Computed values

[r2SCAN+U] CoY₂BaO₅ (space group Pnma), (100) surface, top layer 2 O, then Y: sphere-integrated magnetic moment of the topmost cobalt atoms = 2.47 μ_B
[r2SCAN] brannerite-type CuV2O6 (space group C2/m), (010) surface, ending in half a plane of CuV2O6 over CuV2O6: sphere-integrated magnetic moment of the topmost copper atoms = 0.63 μ_B
[r2SCAN] Mn2Ga5 (space group P4/mbm), (110) surface, ending in MnGa2 over 2 Ga: sphere-integrated magnetic moment of the topmost manganese atoms = 3.74 μ_B
[r2SCAN+U] V₂FeAg₃O₈ (space group C2/c), (100) surface, top layer AgO (out of AgVO₂), then VO (out of AgVO₂) and O: sphere-integrated magnetic moment of the topmost iron atoms = 3.86 μ_B